Within SCAN0, ScAlO3 in No. 11 (-1.5% (100) biaxial strain) is found to have a calculated band gap Eg of 7.89 eV. Within DFT (PBEsol), AgScGeO4 in I-4 is found to have a calculated band gap Eg of 1.77 eV. AgPtAs in No. 216 was studied in HSE03+SOC, where its calculated band gap Eg equals 0.00 eV. Within HISS, InGa3As2Sb2 in R3m (on the lattice of InAl3As2Sb2) (remark: doubtful) is found to have a calculated band gap Eg of 0.42 eV. Within optB88-vdW+U, Ba2CoZnO2Se2 in No. 156 (same cell size and shape as Sr2CoZnO2Se2) is found to have a calculated band gap Eg of 1.09 eV. SbClBr2 in No. 1 was studied in rVV10 (remark: doubtful: it relaxed to a cell whose proportions differ from the given one's by over 8%), where its calculated band gap Eg equals 2.40 eV. Within GW (G0W0 from PBE), LaYCN2O2 in P3m1 (at 20 GPa) is found to have a calculated band gap Eg of 5.03 eV. Within HSE06 hybrid DFT, Ca4H6BrCl in No. 12 (-0.75% (010) biaxial strain) is found to have a calculated band gap Eg of 2.59 eV. Within evGW@r2SCAN, RbZnCdBO3Cl2 in No. 146 is found to have a calculated band gap Eg of 6.52 eV. AgZn2AlSe3S in No. 8 was studied in GW (G0W0 from r2SCAN), where its calculated band gap Eg equals 2.61 eV. Ba4Pt2ZnCuSb4 in Imm2 (-3% uniaxial strain along [001]) was studied in HSE06 hybrid DFT, where its calculated band gap Eg equals 0.00 eV. CsAlSeS in Ama2 (-0.5% uniaxial strain along [001]) was studied in DFT-LDA, where its calculated band gap Eg equals 2.94 eV.